Crystal & System & Theory & Remark & ⁷¹Ga quadrupolar coupling constant C_Q [MHz] \\
\hline
low-density non-crystalline InGaZnO4 (mass density 5.53 g/cm³) & Ga atom (bonded to 4 O at 1.79 to 1.85 Å), undefected host, quenched structure no. 1 & r2SCAN with semicore states & such values missed their lab check; a learned potential made the glass & -11.7 \\